HSE06 run on an O vacancy with added S near the interface of amorphous SiO2 on amorphous InGaZnO4 (model 2), 0.4 Å into the amorphous SiO2 from interface 1 (remark: one site in one model; shallow levels aren't counted; includes a wider rearrangement of the stack) finished: equilibrium charge state for EF = E_VBM of a-InGaZnO4 = 3 e, q(EF = E_CBM), a-InGaZnO4 = 0.00 e